OOH adsorbed on the (111) face of iridium already covered with 1.9 cyclopentadienyl ligands per square nanometer, lateral cell area: 1.61 nm² by rev-vdW-DF2 (remark: an adsorbed state may be short-lived; the layer has a lower arrangement that the search missed) -> Bader charge on the adsorbate (net) -0.50 e, work function shift upon adsorption 0.23 eV, highest adsorbate normal-mode frequency (harmonic approximation) 3187 cm⁻¹
Ru(PF3)5 adsorbed on Ru(0001) precovered with 5.7 NH per nm², 1.59 nm² cell by rev-vdW-DF2 -> Bader charge on the adsorbate (net) -0.09 e, work function shift upon adsorption 0.08 eV, highest adsorbate normal-mode frequency (harmonic approximation) 905 cm⁻¹
NH adsorbed on bare monoclinic HfO2(-111), coverage 0.76 per nm², intact by r²SCAN+rVV10 -> Bader charge on the adsorbate (net, positive for electron loss) -0.40 e, vacuum level shift upon adsorption -0.27 eV, absolute Hirshfeld spin moment of the adsorbate 0.00 μ_B
atomic Cu adsorbed on Al/Cu-terminated η2-CuAl(001) (axes b < c < a) by rev-vdW-DF2 -> Bader charge on the adsorbate (net) -0.80 e, adsorption-induced work function shift Δφ for a surface area of 1.23 nm² per adsorbate 0.17 eV, highest adsorbate normal-mode frequency (harmonic approximation) 142 cm⁻¹
CH3CH2OH adsorbed on N(CH3)2-precovered Mo(110) with 4.5 N(CH3)2 per nm², lateral cell area: 1.12 nm² by rev-vdW-DF2 (remark: the layer rearranges into a higher form than its reference, and a lower one may exist) -> Bader charge on the adsorbate (net) -0.11 e, work function shift upon adsorption 0.22 eV, highest adsorbate normal-mode frequency (harmonic approximation) 3238 cm⁻¹
COH on Si-terminated HfSi(210) (b < c < a setting) by rev-vdW-DF2 -> Bader charge on the adsorbate (net) -1.46 e, adsorption-induced work function shift Δφ for a surface area of 1.07 nm² per adsorbate -0.10 eV, highest adsorbate normal-mode frequency (harmonic approximation) 3497 cm⁻¹
Mo/N-terminated β-Mo2N(001) with adsorbed Mo(NH3)(PF3)4 by rev-vdW-DF2 (remark: some starts fell apart, so it may be short-lived) -> Bader charge on the adsorbate (net) -0.84 e, adsorption-induced work function shift Δφ for a surface area of 1.62 nm² per adsorbate 0.48 eV, highest adsorbate normal-mode frequency (harmonic approximation) 3422 cm⁻¹
GaEt3 adsorbed on bare GaAs(110), molecular adsorption, coverage 0.74 nm⁻² by r²SCAN+rVV10 (remark: at best metastable, as a reacted form is lower in r2SCAN+rVV10) -> Bader charge on the adsorbate (net, positive for electron loss) -0.09 e, vacuum level shift upon adsorption -0.22 eV
AlH(CH3) adsorbed on Al/Ni-terminated NiAl(110) precovered with 3.7 (Cp) per nm², 1.64 nm² cell by rev-vdW-DF2 -> Bader charge on the adsorbate (net) 0.24 e, work function shift upon adsorption -0.02 eV, highest adsorbate normal-mode frequency (harmonic approximation) 3010 cm⁻¹
SiH3 adsorbed on Si-terminated IrSi(011) (axes b < a < c) precovered with 15.3 Si per nm², 1.57 nm² cell by rev-vdW-DF2 (remark: the layer is metastable) -> Bader charge on the adsorbate (net) 0.08 e, work function shift upon adsorption -0.10 eV, highest adsorbate normal-mode frequency (harmonic approximation) 2151 cm⁻¹
AlH(CH3) adsorbed on (110)-oriented, Al/Rh-terminated RhAl after predeposition of 15.8 Al atoms per nm², lateral cell area: 1.01 nm² by rev-vdW-DF2 (remark: the surface itself rearranges; an adsorbed state may be short-lived) -> Bader charge on the adsorbate (net) -0.29 e, work function shift upon adsorption -0.08 eV, highest adsorbate normal-mode frequency (harmonic approximation) 3016 cm⁻¹
SiH3SiH2SiH2/CoSi(100) adsorption system (Co/Si-terminated, 4.3 PF3/nm² preadsorbed), lateral cell area: 1.17 nm² by rev-vdW-DF2 (remark: an adsorbed state may be short-lived) -> Bader charge on the adsorbate (net) 0.16 e, work function shift upon adsorption -0.04 eV, highest adsorbate normal-mode frequency (harmonic approximation) 2175 cm⁻¹
atomic H adsorbed on Al-terminated θ-CuAl2(001) precovered with 3.8 (Cp) per nm², lateral cell area: 1.83 nm² by rev-vdW-DF2 (remark: the surface itself rearranges; the search may have missed a lower arrangement of the layer) -> Bader charge on the adsorbate (net) -0.83 e, work function shift upon adsorption 0.04 eV, highest adsorbate normal-mode frequency (harmonic approximation) 1681 cm⁻¹
SiClN(CH3)2 on a ScSi(010) surface terminated by both Sc and Si atoms (indexed with c < a < b) by rev-vdW-DF2 (remark: some starts fell apart, so it may be short-lived) -> Bader charge on the adsorbate (net) -1.11 e, adsorption-induced work function shift Δφ for a surface area of 1.16 nm² per adsorbate 0.84 eV, highest adsorbate normal-mode frequency (harmonic approximation) 2961 cm⁻¹
RhCl(PF3)2 adsorbed on Rh(111) precovered with 11.4 Al per nm², 1.57 nm² cell by rev-vdW-DF2 (remark: the surface itself rearranges; the layer rearranges into a lower form than its reference; an adsorbed state may be short-lived; it may split as it lands; the search may have missed a lower arrangement of the layer) -> Bader charge on the adsorbate (net) -2.16 e, work function shift upon adsorption 0.32 eV, highest adsorbate normal-mode frequency (harmonic approximation) 840 cm⁻¹
Ti(CH2)(CH3) adsorbed on Si/Ti-terminated C54-TiSi2(131) (axes a < b < c) by rev-vdW-DF2 -> Bader charge on the adsorbate (net) -0.02 e, adsorption-induced work function shift Δφ for a surface area of 1.11 nm² per adsorbate -0.25 eV, highest adsorbate normal-mode frequency (harmonic approximation) 2974 cm⁻¹
ZrCl4 on fluorinated wurtzite ZnO(0001) (5.6 bridging F/nm²), molecular adsorption, coverage 0.92 nm⁻² by r²SCAN+rVV10 (remark: the slab has an unscreened polarization field; at best metastable, as a reacted form is lower in r2SCAN+rVV10; a bond of the surface opens) -> Bader charge on the adsorbate (net, positive for electron loss) 0.09 e, vacuum level shift upon adsorption 1.18 eV
surface-bound AlCl4 on aluminum-terminated Ni2Al3(10-11) by rev-vdW-DF2 (remark: some starts fell apart, so it may be short-lived) -> Bader charge on the adsorbate (net) -1.95 e, adsorption-induced work function shift Δφ for a surface area of 1.21 nm² per adsorbate 1.05 eV, highest adsorbate normal-mode frequency (harmonic approximation) 502 cm⁻¹
adsorbed TaCl5 on rutile TiO2(110) after fluorination to 5.2 terminal plus 5.2 bridging F per nm², molecular adsorption, coverage 0.87 nm⁻² by r²SCAN+rVV10 (remark: the surface is metastable, as it has a lower form) -> Bader charge on the adsorbate (net, positive for electron loss) 0.04 e, vacuum level shift upon adsorption 0.44 eV
SiH4* on Si-terminated tetragonal MoSi2(112) with F* preadsorbed at 9.7 nm⁻², lateral cell area: 1.24 nm² by rev-vdW-DF2 (remark: the surface itself rearranges; may include a further rebuilding of the surface) -> Bader charge on the adsorbate (net) 0.07 e, work function shift upon adsorption -0.26 eV, highest adsorbate normal-mode frequency (harmonic approximation) 2207 cm⁻¹
CH3CH2CH2 adsorbed on Al-terminated D023-ZrAl3(110) by rev-vdW-DF2 -> Bader charge on the adsorbate (net) -0.74 e, adsorption-induced work function shift Δφ for a surface area of 1.47 nm² per adsorbate -0.02 eV, highest adsorbate normal-mode frequency (harmonic approximation) 3000 cm⁻¹
Mo(CO)6 on mono-F-terminated Si(100)-(2×1), both dimer atoms carrying one F each, molecular adsorption, coverage 0.85 nm⁻² by r²SCAN+rVV10 -> Bader charge on the adsorbate (net, positive for electron loss) 0.01 e, vacuum level shift upon adsorption -0.36 eV
I(ads) on TaSi2(10-12) (Si termination, Ta precoverage 17.7 nm⁻²), lateral cell area: 1.53 nm² by rev-vdW-DF2 (remark: the surface itself rearranges; the layer has a lower arrangement that the search missed) -> Bader charge on the adsorbate (net) -0.56 e, work function shift upon adsorption -0.17 eV, highest adsorbate normal-mode frequency (harmonic approximation) 111 cm⁻¹
EtSH adsorbed on α-cristobalite SiO2(101) with 4.9 Cl per nm², molecular adsorption, coverage 0.61 nm⁻² by r²SCAN+rVV10 -> Bader charge on the adsorbate (net, positive for electron loss) 0.00 e, vacuum level shift upon adsorption 0.11 eV